DFT results

[DFT-r2SCAN] SrCu2AgSb2 (P-3m1): V_zz(Sr) = -0.14 ×10²¹ V/m², asymmetry parameter of the electric field gradient at Sr = 0.00, modulus of the strontium nuclear quadrupole coupling e²Qq/h = 1.04 MHz, highest-frequency Sr NQR line = 0.173 MHz, V_zz(Cu) = 0.22 ×10²¹ V/m², asymmetry parameter of the electric field gradient at Cu = 0.00
[DFT-r2SCAN] SrRh2Si2 (I4/mmm): calculated band gap = 0.0 eV
[r2SCAN+rVV10] Ga2AmCl8 (P2/c): Am atomic magnetic moment μ(Am) = 6.60 μB
[DFT-HSE06] elpasolite Cs2NaScBr6: calculated band gap = 4.5 eV
[DFT-r2SCAN] CsAl(SeO4)2 (C2/m): m_e*[010] = 0.47 m0, effective mass of electrons at an angle of 11° to the crystallographic a axis = 0.67 m0, electron effective mass at 11° from the normal to the ab plane = 0.85 m0
[DFT-r2SCAN] BaSrCuGe2Si (Fmmm): ρλ product along the least favorable axis = 133 ×10⁻¹⁶ Ω m²
[r2SCAN+rVV10] Y8Ge3PSe3 (R-3m): g(E_F) = 0.30 per eV per atom
[DFT-r2SCAN] Y3Mg2Pt3 (P63/mcm): ε″ (interband, 3 eV) = 10, ε″ (interband, 5 eV) = 7.3
[r2SCAN+rVV10] Ba6Ga2NF (Fm-3m): g(E_F) = 0.59 per eV per atom
[DFT-r2SCAN] ZrNiGeAs (P4/nmm): magnetization = 0.063 T, P(E_F) = -69 %
[r2SCAN+U shifted to the HSE06 gap] ZnCoF4 (C2/c): direct-transition absorption onset at α = 1 × 10⁴ cm⁻¹ = 6.05 eV, calculated absorption edge offset above E_g = 1.12 eV, direct-transition absorption onset at α = 10 × 10⁴ cm⁻¹ = 6.85 eV, α_direct at λ = 589 nm = 0.00 per μm, theoretical maximum power conversion efficiency of a 0.5 μm thick solar cell from direct absorption = 0.0 %
[r2SCAN+rVV10 shifted to the HSE06 gap] Cs3Sc2PuS6 (C2/m): calculated absorption edge offset above E_g = 0.25 eV, direct-transition absorption onset at α = 10 × 10⁴ cm⁻¹ = 3.51 eV, α_direct at λ = 589 nm = 0.00 per μm, theoretical maximum power conversion efficiency of a 0.5 μm thick solar cell from direct absorption = 12.6 %